Calculated properties

- zinc-blende SiGe (space group F-43m), Hg on Si's site, an ordered alloy, charge -1, spin 1/2, about Cs symmetry, nucleus: Ge with 4 Si at 2.39 to 2.40 Å, 3.82 Å from the atom with the most spin: r2SCAN on HSE06 geometries (remark: sensitive to the k-mesh; the isotropic part lacks core polarization) isotropic ⁷³Ge hyperfine coupling a -7.73 MHz, axial ⁷³Ge hyperfine coupling b (A∥ = a + 2b) -1.88 MHz
- adsorbed CH$_{3}$CH$_{2}$OH on Rh(111) bearing 1.3 preadsorbed 1,1,1,5,5,5-hexafluoroacetylacetonate (hfac) groups per nm², 1.57 nm² cell, hfac: hexafluoroacetylacetonate: rev-vdW-DF2 net Bader charge on the adsorbate 0.13 e, work function change on adsorption -0.44 eV, highest harmonic wavenumber of the adsorbate 3200 cm-1
- gas-phase abstraction reaction of Br atoms with GeH$_{4}$ to give GeH$_{3}$ and HBr: ωB97X-D3(BJ) Br-H distance (new bond in the second product) 1.42 Å, Br-H Mayer bond order (new bond in the second product) 0.99, Hirshfeld charge on the Br in the second product -0.10 e
- W(NtBu)2(NMe2)2 adsorbed on fluorinated rutile SnO2(110), with 4.7 terminal F and 4.7 bridging F per nm², coverage 0.58 per nm², intact: r2SCAN+rVV10 (remark: the gap nearly closes, so it's sensitive to the cell and method) shortest bond from adsorbate W to surface F 2.16 Å, largest change in W-N bond length on adsorption 0.194 Å, largest change in C-N bond length on adsorption -0.011 Å, largest change in C-H bond length on adsorption -0.010 Å